According to HSE06 hybrid DFT, Mg4CdBeS6 (P2/m) has a computed band gap of 2.81 eV.
At the PET-OMat-S (machine-learned potential) level, rhombohedral Cd2 Mg5 S4 Se3 (R3m) shows a bulk modulus of 50 GPa.
At the MACE-MPA-0 (machine-learned potential) level, rhombohedral Ca1 Ge1 In2 O6 (R-3) shows an energy of formation of -2.02 eV/atom.
According to HSE06 hybrid DFT, Cs2Na2HfSe4 (C222) (on the lattice of Cs2Ag2HfSe4) has a computed band gap of 3.37 eV.
At the DFT (PBEsol) level, Co2Cu3Al4 (Pmmm) shows a density of states within about 0.2 eV of the Fermi level of 0.763 states/eV per atom, a spin polarisation near the Fermi level of -49.30 % and a largest spin moment on one atom of 1.338 μB.
According to MS1, hexagonal Cu1 Ni1 Pd1 Si3 Y3 (P-6) (+2.4% biaxial strain in the (0001) plane, other dimensions held) has a computed band gap of 0.00 eV.
At the PET-OMat-S (machine-learned potential) level, orthorhombic Ba-Pd-Al compound Ba$_{2}$Pd$_{2}$Al (Fdd2) shows a lowest optical phonon at the zone centre (negative if imaginary) of 20.75 cm⁻¹.
At the HSE06 hybrid DFT level, wolframite InTaO4 (P2/c) (+2% biaxial strain in the (010) plane) shows a computed smallest direct gap of 5.197 eV and a median energy of the optical transitions of 9.402 eV.
According to HSE06 hybrid DFT, Sc5Fe4Cu (P4/mmm) (remark: doubtful: the cell isn't fully relaxed) has a volume of 18.2 Å³/atom.
At the SOGGA level, tetragonal As1 Hf1 Ni1 Si1 (P4/nmm) shows a net moment of 0.04 μB/atom.
At the DFT-LDA level, BaIr2BAs (I4mm) (+1.8% shear strain between [110] and [001]) shows a density of states within about 0.2 eV of the Fermi level of 0.278 states/eV per atom, an energy relative to the unstrained cell of 0.949 meV/atom and a shear stress of 0.916 GPa.
According to OFR2, trigonal ordered Hf$_{0.5}$Ti$_{2.5}$C$_{2}$ (P3m1) (at 16 GPa) has a volume of 11.6 Å³/atom.
At the HSE06 hybrid DFT level, RhCo3Ag2 (Amm2) shows a computed band gap of 0.00 eV.
According to DFT-LDA, C2Cl4N3P (Cmcm) (remark: doubtful) has a mean electron mass of 5.04 m_e.
At the r2SCAN meta-GGA level, tetragonal Pd-Cu-Sn compound PdCuSn$_{4}$ (P4/mmm) (+1.5% uniaxial strain along [001]) shows a mean transverse strain of -0.538 %.
At the PET-OMat-S (machine-learned potential) level, Ca2Fe2Ge2C (C2/m) shows a lowest optical phonon at the zone centre (negative if imaginary) of 116.8 cm⁻¹.